Simulation summary

We ran HSE on the chlorine interstitial in cristobalite-like germanium diselenide in No. 122 (remark: a lower state may be missing; this method missed its lab check) and found that its upper limit of the stable charge-state range is 1 e and its lowest charge state that is stable is -1 e. When the reactant complex of the gas-phase abstraction Al(CH3CH(CH3)O)(CH3)2 + CH3 → Al(CH3C(CH3)O)(CH3)2 + CH4 (calculated as a doublet) is calculated with r²SCAN-D4//ωB97X-D3(BJ) (remark: not checked against measurements), the 298 K enthalpy referenced to the isolated reactants is -29.7 kJ/mol. When the reaction cyclo[CCCHCHCHCH]* → CHCHCHCCCH* on Si-terminated hexagonal MoSi2(10-11) is calculated with optB88-vdW//rev-vdW-DF2 (remark: not checked against measurements), the reaction energy with each species adsorbed separately is 0.79 eV. When an isolated pair of neutral Mn and Bi atoms (lowest electronic state found, relative to the separate atoms) is calculated with scalar-relativistic CCSD(T) (remark: not checked against measurements; lacks spin-orbit coupling, which matters here), the two-body interaction energy at 1.8 Å separation is 7.276 eV, the two-body interaction energy at 2 Å separation is 2.634 eV, the two-body interaction energy at 2.2 Å separation is 0.631 eV and the two-body interaction energy at 2.4 Å separation is -0.119 eV. When Zn and Nb co-doped wurtzite GaN (8.33% and 4.17% of cation sites, respectively) (unstressed, one Ga42Zn4Nb2N48 SQS, +P to −P along the lowest unconstrained path located, 48 f.u. switched) is calculated with r²SCAN (remark: not checked against measurements), the switching barrier E_b is 108.0 meV per formula unit. When an O vacancy (charge +1; the missing O was bonded to 4 In; nearest metals In at 2.2 Å, In at 2.2 Å, In at 2.3 Å, In at 2.3 Å and Ga at 3.8 Å) in amorphous In-Ga-Zn oxide (In:Ga:Zn = 3:1:1) is calculated with HSE06 on r²SCAN geometries (remark: not checked against measurements; a learned potential made the glass; it may ionize in a larger cell; this form is never the stable one in HSE06), the In, Ga and H hyperfine-induced ESR width (SD of the full spectrum about its centre) is 422.4 mT, the second-moment width √M_2 of the full In, Ga and H ESR hyperfine envelope omitting the nucleus with the largest share of M_2 is 18.8 mT and the participation ratio P of the spin distribution (~170-atom cell, whole cell = 1) is 0.032. We ran HSE on the iron–aluminum complex (Fe_i–Al_Si) in silicon-I (minimum-energy configuration at every charge state) and found that its P_min (q = 0), lowest principal value of the elastic dipole tensor P_ij (P > 0 for expansion) is 4.6 eV, its second-largest principal component of the elastic dipole tensor for charge state 0 (positive if the defect expands the lattice) is 5.5 eV and its P_1 in the 0 charge state (elastic dipole principal values ordered P_1 ≥ P_2 ≥ P_3, positive for dilatation of the crystal) is 7.0 eV. When an In atom (with a share of the trapped electrons; neighbours O at 2.10, 2.16, 2.18, 2.20 and 2.57 Å; nearest metal In at 3.04 Å; 1.93 Å from the defect) at an O vacancy (charge 0; the missing O was bonded to 3 In; nearest metals In at 1.8 Å, In at 1.9 Å, In at 2.3 Å, Ga at 3.2 Å and Zn at 3.6 Å) in low-density amorphous InGaZnO4 (4.75 g/cm³) is calculated with r²SCAN (remark: not checked against measurements; a learned potential made the glass; with the core hole its sign may differ), the initial-state In 1s core-level binding energy shift relative to the In average in the defect-free film is -0.02 eV and the ΔE_B(In 1s, initial state) with respect to the same site in the defect-free cell is 0.56 eV. We ran r²SCAN+rVV10 on one Ta atom on free-standing monolayer 1T-HfS2 with two S vacancies, one in each face and as close as they can be (where it lands) (remark: the spin state depends on the k-mesh) and found that its m_Hirshfeld(Ta) is 0.06 Bohr magnetons and its total magnetic moment is 1 Bohr magnetons. We ran r²SCAN+rVV10 on the band of the scissor of NH2 bonded to Si (6 modes per cell) at the reacting site before the step N-MoF5* + N2H4 → N-MoF4(NHNH2)* + HF (earlier: MoF6 binds at N-H and loses F as HF; one surface proton had also moved) on β-Si3N4(0001) covered with NH2 (6.0 nm⁻²) and NH (6.0 nm⁻²) (A_cell = 1.5 nm²) (remark: not checked against measurements) and found that its absolute IR intensity A per cell (E-field perpendicular to the surface) is 150 km/mol. When the gas-phase reaction e + Sb(SH)3 → SH⁺ + Sb(SH)2 + 2e is calculated with CCSD(T)//ωB97X-D3(BJ) (remark: not checked against measurements), the 0 K thermochemical threshold energy is 12.86 eV. We ran PBEsol + Boltzmann transport with a constant mean free path on Lu2Ni3Si5 in Ibam (r2SCAN structure, axes c < a < b) (remark: not checked against measurements) and found that its transverse orbital magnetoresistance Δρ/ρ at Bλ = 100 T nm (averaged over three axes) is 4.7 %, its transverse orbital magnetoresistance Δρ/ρ at Bλ = 1000 T nm (averaged over three axes) is 100 %, its orbital contribution to the longitudinal magnetoresistance at Bλ = 100 T nm, averaged over x, y and z is 2.1 % and its orbital contribution to the longitudinal magnetoresistance at Bλ = 1000 T nm, averaged over x, y and z is 33 %. We ran scalar-relativistic ωB97M-V on an isolated system of one neutral technetium atom and one neutral mercury atom (lowest state found, referenced to the free atoms) (remark: not checked against measurements) and found that its two-body interaction energy at 2.6 Å separation is 0.120 eV. When the hydrogen interstitial in rock-salt magnesium oxide (charge state -1) is calculated with r²SCAN (remark: such values missed their lab check, which had only other elements; the frozen core may make Mg's shifts 10 to 20% too large), the initial-state contribution to the Mg 2p XPS binding-energy shift from the pristine crystal, averaged over 4 atoms 1.8 Å from the defect centre is -0.36 eV and the initial-state contribution to the Mg 2p XPS binding-energy shift from the pristine crystal, averaged over 4 atoms 3.5 Å from the defect centre is -0.58 eV. When a free-standing (011) film of 8 cation layers cut from polar orthorhombic (Pca21) HfO2 (polar axis c, 1×2 cell, with 3 × (F⁻ added on the positive face and O replaced by F on the negative face) per 74 Å² cell) is calculated with r²SCAN+rVV10 (remark: not checked against measurements; includes the effect of the field from its faces' net charge; it may have no barrier to the lower form; only metastable), the surface excess stress per side of the slab, parallel to the 5.22 Å cell axis (negative if compressive) is -1.06 N/m, the half the slab's total excess 2D stress perpendicular to the 5.22 Å lattice vector (tensile positive) is 3.67 N/m and the magnitude of the excess shear force per unit length per face along the 5.22 Å cell edge is 0.37 N/m. When a Zn atom (with a share of the trapped electrons; neighbours O at 1.99, 2.13 and 2.22 Å; nearest metal Zn at 2.51 Å; 2.69 Å from the defect) at interstitial H (charge -1; as a hydroxyl; nearest metals Zn at 2.5 Å, Zn at 2.6 Å, Zn at 2.7 Å, Ga at 2.8 Å and Ga at 2.8 Å) in amorphous In-Ga-Zn oxide (In:Ga:Zn = 1:3:6) is calculated with r²SCAN (remark: not checked against measurements; a learned potential made the glass; metals trap two of the electrons, and in HSE06 such forms are almost never as stable as charge +1; without the cell's charged background, about 0.2 eV higher per unit of positive charge; with the core hole its sign may differ), the initial-state Zn 1s core-level binding energy shift relative to the Zn average in the defect-free film is 0.97 eV and the ΔE_B(Zn 1s, initial state) with respect to the same site in the defect-free cell is 1.07 eV. We ran transition-state theory on rev-vdW-DF2//r²SCAN+rVV10 on the reaction Hf(NMe2)4 → C8H23HfN4* + H* (by C-H scission; Hf(NMe2)4 = tetrakis(dimethylamido)hafnium) at a full inhibitor layer of acetic acid (bound by AcOH → C2H3O2* + ½ H2; 7.6 per nm²) on bare (0001) face of ruthenium (A = 1.57 nm², P = 10 Pa) (remark: not checked against measurements; a higher saddle may lie on the way; the inhibitors move aside, over an unknown barrier; with estimated vibrations) and found that its Arrhenius activation energy of the reaction from the adsorbed state at 250 °C is 2.80 eV, its lg(k/s⁻¹) for the reaction starting from the adsorbed state, 250 °C is -18.3 and its log10 of the reactive sticking coefficient at 250 °C is -33.8. When an O atom (of a hydroxyl; neighbours Zn at 2.10 Å (which has 4 O), In at 2.21 Å (5 O), In at 2.28 Å (5 O); H at 1.007 Å; 1.01 Å from the defect) at interstitial H (charge +1; as a hydroxyl; nearest metals Ga at 2.5 Å, Zn at 2.6 Å, In at 2.7 Å, Zn at 2.8 Å and In at 3.0 Å) in amorphous 2:1:1 indium-gallium-zinc oxide is calculated with r²SCAN ΔSCF (remark: a learned potential made the glass; includes a lasting rearrangement of the glass; without the cell's charged background, about 0.2 eV higher per unit of positive charge), the O 1s chemical shift in binding energy, referenced to the average of all O sites in the defect-free film is 1.12 eV. When the reaction MoCl5 → MoCl4* + Cl* at a full inhibitor layer of butanal (bound by butanal → C4H7O* + ½ H2; 5.9 per nm²), less one molecule per cell, on bare Mo(110) (1.54 nm² cell) is calculated with optB88-vdW//r²SCAN+rVV10 (remark: not checked against measurements; other bonds change too; the inhibitors move aside, over an unknown barrier), the adsorbed-product state energy with respect to the isolated reactants is -2.21 eV. When P on C's site next to a vacancy of Si in 4H-SiC in P63mc (on the hexagonal site of C and the quasi-cubic site of Si, net spin 1 μB at charge -2 and 0 μB at charge -3, in a metastable form at charge -3) is calculated with HSE (remark: the same atoms are lower as another defect; such energies were too low in their lab check), the E_opt (vertical), electron photoionization to the conduction band from charge -3 is 0.64 eV and the photon energy of vertical emission on hole capture at charge -3, if radiative is 2.50 eV. When a regular O atom near the interface of amorphous Al2O3 on amorphous In3GaZn2O8 (4.2 Å into the amorphous In3GaZn2O8 from interface 2, total charge +1, reaction: O-H → H on another O, sought towards the channel's middle) is calculated with r²SCAN + harmonic transition-state theory (remark: one path at one site in one model; only H's modes are counted; no tunnelling; not checked against measurements), the KIE (k_H/k_D) of the forward reaction at 125 °C is 3.5 and the KIE (k_H/k_D) of the forward reaction at 400 °C is 2.3. We ran RPBE on off-center S on Ti's site in TiSi2 in Fddd (with a the shortest axis and c the longest) (remark: not checked against measurements) and found that its E_f − E_f,min for S sites, Ti-rich limit bounded by zero native defect formation energy is 5.15 eV, its E_f − E_f,min for S sites, Si-rich limit bounded by zero native defect formation energy is 0.10 eV and its formation energy above that of the most favorable S site, for chemical potentials at the middle of their allowed range is 2.62 eV. We ran r²SCAN-D4//ωB97X-D3(BJ) on the gas-phase dissociation GeHMeCl → GeHMe + Cl (remark: not checked against measurements) and found that its bond dissociation energy (BDE) at 0 K is 3.33 eV. We ran harmonic transition-state theory on RPBE//rev-vdW-DF2 on N loss from Ta(CH3O)2N* to give Ta(CH3O)2* and N* on N-terminated ε-TaN(10-11) and found that its log10(k_f/s⁻¹) at 200 °C is -0.8, its log10(k_f/s⁻¹) at 300 °C is 1.7, its log10(k_f/s⁻¹) at 400 °C is 3.5 and its base-10 logarithm of the per-site reverse rate constant in s⁻¹ at 300 °C and unit coverages is 9.0.